DFT results

crystal	space group	functional	Eb (lowest direct exciton) [eV]	photon energy of the first optically allowed exciton resonance [eV]	BSE refractive index at 589 nm
KInMo2O8	P-3m1	HSE06+BSE	2.372	3.938	1.850